Simulation summary

Pb3Cl3IBr2 in R3 by rVV10 => compression modulus 18 GPa
AlGa3SiO8 in Cm, monoclinic by r²SCAN => conduction-band effective mass 0.35 mₑ
SbSeH in P-1 by rVV10 => wavenumber of the lowest-lying optical phonon at the Brillouin zone centre (negative if imaginary) -46.65 1/cm
Nb in Fddd, orthorhombic, +1.5% biaxial (010) strain at constant perpendicular cell length by PET-OMAD-S (machine-learned potential) => wavenumber of the lowest-lying optical phonon at the Brillouin zone centre (negative if imaginary) 32.63 1/cm
Zr5Ga in Cmmm, orthorhombic by GGA-PBEsol => wavenumber of the lowest-lying optical phonon at the Brillouin zone centre (negative if imaginary) 88.66 1/cm
Cs2Na2OIBr in I4mm, tetragonal by r²SCAN => conduction-band effective mass 0.35 mₑ
WVMoCr in P4mm by DFT-LDA => computed band gap E_g 0.00 eV
Sr2MgPbTe4 in P2/m, monoclinic by r²SCAN => wavenumber of the lowest-lying optical phonon at the Brillouin zone centre (negative if imaginary) 43.23 1/cm, ⟨ε_∞⟩ 7.532, orientationally averaged refractive index in the long-wavelength limit 2.744
Sb2InGaS6 in R3, rhombohedral by SCAN+rVV10 => conduction-band effective mass 9.21 mₑ
NiPtAl2 in P4/mmm, +1.6% uniaxial strain along [001] by HSE (remark: without LO-TO splitting) => highest-frequency Γ mode without LO–TO splitting 341 1/cm
In6AlAs7 in R3m, rhombohedral by r²SCAN => formation energy from the elements -0.41 eV per atom
rutile GeO2 in P4_2/mnm, tetragonal, +4.5% shear deformation between [001] and [110] by rigid-ion Morse (force field) => wavenumber of the lowest-lying optical phonon at the Brillouin zone centre (negative if imaginary) 206.2 1/cm
K5H4Cl in Immm, orthorhombic by r²SCAN (remark: without LO-TO splitting) => highest-frequency Γ mode without LO–TO splitting 735 1/cm
Co4Al3Ge in P4/mmm by HSE (remark: doubtful) => cell volume per atom 11.5 A^3/atom
Sc3GaN4 in I4/mmm, tetragonal by r²SCAN => lattice parameter along the a axis 4.471 angstrom, c 8.845 angstrom, density 4.896 g cm⁻³, average distance from each atom to its closest neighbor 2.203 angstrom, distance from nitrogen to the closest atom in its first coordination shell 2.181 angstrom, first-shell N bond distance (max.) 2.241 angstrom
LaCeIr2Ga6 in Amm2, orthorhombic by MACE-MPA-0 (machine-learned potential) => cell volume per atom 19.9 A^3/atom